Computed values

CuSrO$_{6}$I in P312, uniaxial [1$\bar{1}$00] strain of +1.5%, laterally clamped by DFT-HSE06 (remark: doubtful: two programs disagree under PBEsol) => energy difference ΔE with respect to the unstrained lattice 1.944 meV/atom, axial stress under uniaxial loading (tensile positive) 3.048 GPa
MoW$_{3}$NbC$_{5}$ in P3m1 by DFT-PBEsol => density of electronic states g(E) within roughly 0.2 eV on either side of the Fermi level 0.274 states/eV per atom, VRH shear modulus G 237.8 GPa, Hill Young's modulus E$_{H}$ 588.4 GPa, elastic tensor component C$_{11}$ 638.3 GPa, elastic tensor component C$_{12}$ 245.9 GPa, elastic tensor component C$_{13}$ 175.8 GPa
PbPdLa in P6$_{3}$mc by DFT-r2SCAN (remark: without LO-TO splitting) => highest optical phonon frequency at Γ 145 cm-1
AgZr$_{2}$Y$_{2}$ in I4/mmm by DFT-PBEsol (remark: without LO-TO splitting) => highest optical phonon frequency at Γ 175 cm-1
MnZnF$_{6}$ in R$\bar{3}$, keeping the ZnIrF$_{6}$ lattice by MVS => maximum local spin moment 2.957 μB
BiCa in P6$_{3}$/mmc, (0001) plane strained biaxially by +0.8% by r²SCAN+SOC => volume per atom 35.2 A^3/atom
YPdCu4 in R3m, on the lattice of YPdAu4 by DFT-PBEsol => density of electronic states g(E) within roughly 0.2 eV on either side of the Fermi level 0.539 states/eV per atom
HgZn2S2Te in P3m1 by DFT-PBEsol => softest optical mode frequency at q = 0 (negative if unstable) 31.41 cm-1, average κ$_{L}$ at 300 K 2.490 W/m-K, in-plane (⊥ c) lattice thermal conductivity at 300 K 2.834 W/m-K, direction-averaged lattice contribution to the thermal conductivity at 300 K with every element isotopically pure 2.527 W/m-K